First-principles data

| crystal | symmetry | system | theory | remark | γ (relative to bulk and molecular H2) [J/m2] |
|---|---|---|---|---|---|
| diamond-cubic Ge | Fd-3m | (110) surface, 8.0 Å film, hydrogen-capped | PET-OMat-S (machine-learned potential) | - | 0.259 |
| SiGe(1 0 0) | Iba2, #45 | H-terminated 6.8 Å slab | rev-vdW-DF2 | doubtful: it includes the strain energy of another functional's geometry | 0.364 |
| 2H-silicon carbide(10-10) | - | H-terminated 10.7 Å slab | PET-MAD-S 1.6 (machine-learned potential) | - | 0.088 |